According to rev-vdW-DF2, Nb₄Pb₄C₅Ge₃ (P3m1) has a formation enthalpy of 0.77 eV atom⁻¹.
At the PBE level, 6H-silicon carbide (P6₃mc) (biaxially strained by +1.5% in the (0001) plane, cell otherwise fixed) shows a mean NN distance of 1.907 angstrom, a shortest bond length from Si to its first coordination sphere of 1.904 angstrom and a longest center-to-vertex distance in the Si coordination polyhedron of 1.919 angstrom.